Calculated properties

Calculations on the reactant complex of the gas-phase abstraction Cu(P(CH3)3)(acac) + H → Cu(P(CH2)(CH3)2)(acac) + H2 (doublet; acac: acetylacetonate) with PW6B95-D3(BJ)//ωB97X-D3(BJ) (remark: not checked against measurements) yield a relative enthalpy at 298 K (vs. separated reactants) of -97.4 kJ/mol.

Calculations on an intermediate of the gas-phase reaction Hf(CH3O)3Cp + SiH(OSiH3)3 → HfH(CH3O)2Cp + Si(OCH3)(OSiH3)3 (singlet, with both the old and the new bonds; second reactant: a molecular model of a hydride; surface modeled: silica) with ωB97M-V//ωB97X-D3(BJ) (remark: not checked against measurements) yield a relative enthalpy at 298 K (vs. separated reactants) of -19.6 kJ/mol.

With PBE0-D3(BJ)//ωB97X-D3(BJ), we obtain for an intermediate in the gas-phase exchange of ligands between Ta(CH3)Cl4 and Al(CH3)3 to give Ta(CH3)2Cl3 and Al(CH3)2Cl (singlet spin state, old bonds retained alongside the new) (remark: not checked against measurements) a relative enthalpy at 298 K (vs. separated reactants) of -58.3 kJ/mol.

With PW6B95-D3(BJ)//ωB97X-D3(BJ), we obtain for an intermediate in the insertion reaction MoBr4 + SiF2 → Mo(SiBrF2)Br3 in the gas phase (triplet state, old and new bonds both present) (remark: not checked against measurements) a relative enthalpy at 298 K (vs. separated reactants) of -69.2 kJ/mol.

With PBE0-D3(BJ)//ωB97X-D3(BJ), we obtain for the post-reaction adduct of the vapor-phase protonolysis Sb(N(CH3)2)3 + HCl → Sb(N(CH3)2)2Cl + HN(CH3)2 (calculated as a singlet) (remark: not checked against measurements) a relative enthalpy at 298 K (vs. separated reactants) of -118.6 kJ/mol.

Calculations on the MoHF4···Al(CH3)2F product complex formed by gas-phase ligand exchange between MoF5 and AlH(CH3)2 (calculated as a doublet) with r2SCAN-D4//ωB97X-D3(BJ) (ωB97X-V for some structures) (remark: not checked against measurements) yield a relative enthalpy at 298 K (vs. separated reactants) of -222.6 kJ/mol.

Calculations on the product complex of the gas-phase ligand exchange Sc(Me-amd)Cp2 + AlCl3 → ScCp2Cl + Al(Me-amd)Cl2 (singlet; Me-amd: N,N'-dimethylacetamidinate) with PBE0-D3(BJ)//ωB97X-D3(BJ) (remark: not checked against measurements) yield a relative enthalpy at 298 K (vs. separated reactants) of -188.3 kJ/mol.

Calculations on the post-reaction complex of the silylation ZrF4 + SiHCl3 → Zr(SiCl3)F3 + HF in the gas phase (calculated as a singlet) with PBE0-D3(BJ)//ωB97X-D3(BJ) (remark: not checked against measurements) yield a relative enthalpy at 298 K (vs. separated reactants) of 142.3 kJ/mol.

Calculations on the reactant complex of the gas-phase ligand exchange SiH(N(CH3)2)3 + BH3 → SiH2(N(CH3)2)2 + BH2N(CH3)2 (calculated as a singlet) with r2SCAN-D4//ωB97X-D3(BJ) (remark: not checked against measurements) yield a relative enthalpy at 298 K (vs. separated reactants) of -127.9 kJ/mol.

With PW6B95-D3(BJ)//ωB97X-D3(BJ), we obtain for the encounter complex of ScBr3 and SiF2 preceding the gas-phase insertion that yields Sc(SiBrF2)Br2 (calculated as a singlet) (remark: not checked against measurements) a relative enthalpy at 298 K (vs. separated reactants) of -111.0 kJ/mol.

Calculations on the product complex of the gas-phase protonolysis RhF6 + (CH3)2NNH2 → Rh(CH3N(CH3)NH)F5 + HF (2S + 1 = 4) with PBE0-D3(BJ)//ωB97X-D3(BJ) (remark: not checked against measurements) yield a relative enthalpy at 298 K (vs. separated reactants) of -364.4 kJ/mol.

With PW6B95-D3(BJ)//ωB97X-D3(BJ), we obtain for the reactant complex of the gas-phase reaction Hf(CH3)2Cp2 + HOSiH2OSiH2OH → Hf(OSiH2OSiH2OH)(CH3)2Cp + CpH (singlet; path: direct proton transfer from the second OH; second reactant: a molecular model of a pair of neighbouring silanols; surface modeled: silica) (remark: not checked against measurements) a relative enthalpy at 298 K (vs. separated reactants) of -29.6 kJ/mol.

Calculations on an intermediate of the gas-phase ligand exchange Ru(CH3)Cp(CO)2 + Al(CH3)3 → Ru(CH3)2(CO)2 + Al(CH3)2Cp (singlet, with both the old and the new bonds) with ωB97M-V//ωB97X-D3(BJ) (remark: not checked against measurements) yield a relative enthalpy at 298 K (vs. separated reactants) of 41.7 kJ/mol.

With PW6B95-D3(BJ)//ωB97X-D3(BJ), we obtain for the prereaction complex for gas-phase formation of Re(NH2NH)F5 and HF from ReF6 and N2H4 by protonolysis (calculated as a doublet) (remark: not checked against measurements; spin-contaminated; strong spin-orbit coupling is left out) a relative enthalpy at 298 K (vs. separated reactants) of -75.6 kJ/mol.

With PW6B95-D3(BJ)//ωB97X-D3(BJ), we obtain for the reactant complex of the gas-phase ligand exchange Ta((CH3)3CN)(N(CH3)2)3 + Al(CH3)3 → Ta((CH3)3CN)(N(CH3)2)2(CH3) + Al(N(CH3)2)(CH3)2 (calculated as a singlet) (remark: not checked against measurements) a relative enthalpy at 298 K (vs. separated reactants) of -100.4 kJ/mol.

With r2SCAN-D4//ωB97X-D3(BJ), we obtain for the product complex of the gas-phase silylation Ni(tmeda)Cl2 + SiH4 → Ni(tmeda)(SiH3)Cl + HCl (triplet; tmeda: tetramethylethylenediamine) (remark: not checked against measurements) a relative enthalpy at 298 K (vs. separated reactants) of 96.7 kJ/mol.

With r2SCAN-D4//ωB97X-D3(BJ), we obtain for an intermediate of the gas-phase ligand exchange Sc(Me-amd)Cp2 + SiH2Cl2 → ScCp2Cl + SiH2ClN(C(CH3)(NCH3))(CH3) (singlet, with both the old and the new bonds; Me-amd: N,N'-dimethylacetamidinate) (remark: not checked against measurements) a relative enthalpy at 298 K (vs. separated reactants) of 0.1 kJ/mol.

Calculations on the reactant complex of the gas-phase ligand exchange Al(CH3)2Cl + Si(CH3)3(N(CH3)2) → Al(N(CH3)2)(CH3)Cl + Si(CH3)4 (calculated as a singlet) with ωB97M-V//ωB97X-D3(BJ) (remark: not checked against measurements) yield a relative enthalpy at 298 K (vs. separated reactants) of -121.4 kJ/mol.

Calculations on the reactant complex of the gas-phase ligand exchange Ir(acac)3 + BH3 → IrH(acac)2 + BH2OC(CH3)(CHC(CH3)(O)) (singlet; acac: acetylacetonate) with r2SCAN-D4//ωB97X-D3(BJ) (remark: not checked against measurements) yield a relative enthalpy at 298 K (vs. separated reactants) of -60.5 kJ/mol.

With r2SCAN-D4//ωB97X-D3(BJ), we obtain for the product complex of the gas-phase ligand exchange HfI4 + Al(C2H5)3 → Hf(C2H5)I3 + Al(C2H5)2I (singlet) (remark: not checked against measurements) a relative enthalpy at 298 K (vs. separated reactants) of -69.6 kJ/mol.

Calculations on the reactant complex of the gas-phase protolysis MoCp2Cl2 + N2H4 → Mo(NH2NH)CpCl2 + CpH (calculated as a singlet) with ωB97M-V//ωB97X-D3(BJ) (remark: not checked against measurements) yield a relative enthalpy at 298 K (vs. separated reactants) of -36.5 kJ/mol.

Calculations on the product complex of the gas-phase silylation Ta((CH3)3CN)(N(CH3)2)3 + SiHCl3 → Ta((CH3)3CN)(N(CH3)2)2(SiCl3) + HN(CH3)2 (calculated as a singlet) with ωB97M-V//ωB97X-D3(BJ) (remark: not checked against measurements) yield a relative enthalpy at 298 K (vs. separated reactants) of -43.8 kJ/mol.

Calculations on the product complex of the gas-phase ligand exchange In(CH3)3 + Al(N(CH3)2)3 → In(N(CH3)2)(CH3)2 + Al(N(CH3)2)2(CH3) (calculated as a singlet) with PW6B95-D3(BJ)//ωB97X-D3(BJ) (remark: not checked against measurements) yield a relative enthalpy at 298 K (vs. separated reactants) of -173.9 kJ/mol.

With PW6B95-D3(BJ)//ωB97X-D3(BJ), we obtain for the TiH2I2···SiH3I product complex formed by gas-phase ligand exchange between TiHI3 and SiH4 (calculated as a singlet) (remark: not checked against measurements) a relative enthalpy at 298 K (vs. separated reactants) of 71.5 kJ/mol.

Calculations on the Nb(CH3)2F3···Al(CH3)2F product complex formed by gas-phase ligand exchange between Nb(CH3)F4 and Al(CH3)3 (calculated as a singlet) with PW6B95-D3(BJ)//ωB97X-D3(BJ) (remark: not checked against measurements) yield a relative enthalpy at 298 K (vs. separated reactants) of -143.8 kJ/mol.

With r2SCAN-D4//ωB97X-D3(BJ), we obtain for an intermediate of the gas-phase ligand exchange In(C2H5)2F + Zn(C2H5)2 → In(C2H5)3 + Zn(C2H5)F (singlet, with both the old and the new bonds) (remark: not checked against measurements) a relative enthalpy at 298 K (vs. separated reactants) of -80.7 kJ/mol.

With r2SCAN-D4//ωB97X-D3(BJ), we obtain for the encounter complex of TaI5 and GeH2 preceding the gas-phase insertion that yields Ta(GeH2I)I4 (calculated as a singlet) (remark: not checked against measurements) a relative enthalpy at 298 K (vs. separated reactants) of -135.2 kJ/mol.

Calculations on an intermediate of the gas-phase reaction Ti(N(CH3)2)4 + Si(NH2)4 → Ti(N(CH3)2)3(NH2) + Si(NH2)3(N(CH3)2) (singlet, with both the old and the new bonds; second reactant: a molecular model of an amino group; surface modeled: silicon nitride) with r2SCAN-D4//ωB97X-D3(BJ) (remark: not checked against measurements) yield a relative enthalpy at 298 K (vs. separated reactants) of -3.9 kJ/mol.

Calculations on the reactant-complex minimum on the gas-phase potential energy surface for the protolysis PtF6 + (CH3)2NNH2 → Pt(CH3N(CH3)NH)F5 + HF (total spin 1) with PW6B95-D3(BJ)//ωB97X-D3(BJ) (remark: not checked against measurements; strong spin-orbit coupling is left out) yield a relative enthalpy at 298 K (vs. separated reactants) of -355.9 kJ/mol.

With r2SCAN-D4//ωB97X-D3(BJ), we obtain for the product complex of the gas-phase ligand exchange AlH(C2H5)2 + AlH3 → AlH2(C2H5) + AlH2(C2H5) (calculated as a singlet) (remark: not checked against measurements) a relative enthalpy at 298 K (vs. separated reactants) of -158.6 kJ/mol.

With PW6B95-D3(BJ)//ωB97X-D3(BJ), we obtain for an intermediate in the gas-phase exchange of ligands between MoO2Br2 and TiCl4 to give MoO2BrCl and TiBrCl3 (singlet spin state, old bonds retained alongside the new) (remark: not checked against measurements) a relative enthalpy at 298 K (vs. separated reactants) of 21.7 kJ/mol.

Calculations on the product complex of the gas-phase abstraction WH2Cp2 + F → WHCp2 + HF (calculated as a doublet) with r2SCAN-D4//ωB97X-D3(BJ) (remark: not checked against measurements; strong spin-orbit coupling is left out) yield a relative enthalpy at 298 K (vs. separated reactants) of -297.7 kJ/mol.